Calculated properties

formula & symmetry & system & functional & remark & result & experimental value \\
\hline
hexagonal BN & - & - & GGA-PBE & doubtful & orientationally averaged effective hole mass (harmonic average) 1.123 m_e & - \\
AlN & - & nanosheet & GGA-PBE & - & orientationally averaged effective hole mass (harmonic average) 1.502 m_e & - \\
Ca2O6SbTa & I4/m, #87 & - & GGA-PBE & - & orientationally averaged effective hole mass (harmonic average) 0.386 m_e & - \\
14H-CSi & - & under biaxial strain of -1.5% in the (10-10) plane & PBE+D3 & - & orientationally averaged effective hole mass (harmonic average) 0.710 m_e & unstrained CSi (4H, P63mc): hole mass 1 m_e (300 K) \\
ordered Sc0.5Al0.5N & R-3m, #166 & (0001) in-plane biaxial strain of +2%, no out-of-plane cell relaxation & GGA-PBE & - & orientationally averaged effective hole mass (harmonic average) 0.453 m_e; ΔE vs. the undeformed cell 13.41 meV atom⁻¹; average in-plane normal stress (+ tensile, − compressive) 10.20 GPa & - \\
beta-Ge3N4 & P63/m, #176 & - & r2SCAN+rVV10 & doubtful & orientationally averaged effective hole mass (harmonic average) 6.181 m_e & - \\
As2In3P & Pmm2, #25 & - & r2SCAN meta-GGA & - & orientationally averaged effective hole mass (harmonic average) 0.077 m_e & - \\
defect chalcopyrite CdGa2Te4 & I-4, #82 & - & DFT-LDA & - & orientationally averaged effective hole mass (harmonic average) 0.191 m_e & - \\
rhombohedral NaNbO3 & R3c, #161 & - & GGA-PBEsol & doubtful & orientationally averaged effective hole mass (harmonic average) 3.330 m_e & - \\
ordered W0.5Mo0.5Te2 & Pmmn, #59 & +1.5% [001] uniaxial strain, lateral dimensions fixed & rVV10 & - & orientationally averaged effective hole mass (harmonic average) 1.361 m_e; ΔE vs. the undeformed cell 2.123 meV atom⁻¹; uniaxial stress σ (positive in tension) 1.683 GPa & - \\
GaN3ScY & P3m1, #156 & - & GGA-PBE & - & orientationally averaged effective hole mass (harmonic average) 0.628 m_e; arithmetic mean of the Voigt and Reuss shear moduli 64.58 GPa; Hill-averaged Young's modulus 172.9 GPa; C11 321.2 GPa; C12 130.1 GPa & - \\
CuF3Mg & P2/m, #10 & - & mBJ & doubtful & orientationally averaged effective hole mass (harmonic average) 4.180 m_e & - \\